Calculated properties

At the PET-OMat-S (machine-learned potential) level, rhombohedral ZnAl3C3 (R3m) shows a polycrystalline shear modulus in the Voigt-Reuss-Hill approximation of 72.87 GPa, a VRH Young's modulus of 187.7 GPa, a second-order elastic constant C11 of 265.6 GPa, a second-order elastic constant C12 of 127.0 GPa, a second-order elastic constant C13 of 76.32 GPa and a second-order elastic constant C33 of 244.4 GPa. According to DFT (PBEsol), the (110) face of cubic PaSO (F-43m) (8.4-Å-thick slab) (remark: doubtful: the cells may differ in a second way, such as a distortion that only some of them made, so their differences needn't come from the stated change) has a work function of 3.74 eV.